DFT results

HfTa2AlC4 in P1, #1, P1 order with 58% unlike pairs / PET-MAD-S 1.6 (machine-learned potential) / transverse elastic wave velocity in the polycrystal 3.935 km/s / Debye temperature from elastic constants 580.8 K
Ru4Ni5 in I4/mmm, #139, on the lattice of Ru4Ir5 / r2SCAN / transverse elastic wave velocity in the polycrystal 2.708 km/s / Debye temperature from elastic constants 369.6 K
InB3N4 in Cm, #8 / r²SCAN+rVV10 / transverse elastic wave velocity in the polycrystal 3.737 km/s / Debye temperature from elastic constants 577.1 K
Rh4CoAl5 in P4/mmm, #123 / r2SCAN / transverse elastic wave velocity in the polycrystal 3.914 km/s / Debye temperature from elastic constants 552.6 K
Sr2AuBiO6 in C2/m, #12 / r2SCAN / transverse elastic wave velocity in the polycrystal 2.135 km/s / Debye temperature from elastic constants 288.6 K
Mn3Pt5 in P2/m, #10 / PBEsol / transverse elastic wave velocity in the polycrystal 2.486 km/s / Debye temperature from elastic constants 340.9 K
Al3P2As in C2/m, C2/m order / PET-MAD-S 1.6 (machine-learned potential) / transverse elastic wave velocity in the polycrystal 4.116 km/s / Debye temperature from elastic constants 530.2 K
Sc2FeZn4Ge2 in I4/mmm / PBEsol / transverse elastic wave velocity in the polycrystal 2.828 km/s / Debye temperature from elastic constants 369.1 K
Ru4PtNi in Cm, #8, Cm order with 50% unlike pairs / PBEsol / transverse elastic wave velocity in the polycrystal 3.157 km/s / Debye temperature from elastic constants 444.9 K
CdHgZn2Te4 in Aem2, Cm order with 62% unlike pairs / MACE-MPA-0+D3(BJ) (machine-learned potential) / transverse elastic wave velocity in the polycrystal 1.580 km/s / Debye temperature from elastic constants 167.0 K
Be4MgTe5 in I-4m2 / PBEsol / transverse elastic wave velocity in the polycrystal 2.460 km/s / Debye temperature from elastic constants 282.2 K
MnPd2Pt9 in P4/mmm, #123 / PBEsol / transverse elastic wave velocity in the polycrystal 2.093 km/s / Debye temperature from elastic constants 286.0 K
HfCr4In3 in P4/mmm / PBEsol / transverse elastic wave velocity in the polycrystal 2.448 km/s / Debye temperature from elastic constants 317.8 K
Ag3AuIn8 in I4122, #98 / PET-MAD-S 1.6 (machine-learned potential) / transverse elastic wave velocity in the polycrystal 1.218 km/s / Debye temperature from elastic constants 145.2 K
CsAlSe2 in C2/c, #15, on the lattice of CsGaSe2 / r2SCAN / transverse elastic wave velocity in the polycrystal 1.422 km/s / Debye temperature from elastic constants 144.2 K
Mo2Ag2NiAl3 in P4mm, #99 / r2SCAN / transverse elastic wave velocity in the polycrystal 2.953 km/s / Debye temperature from elastic constants 398.5 K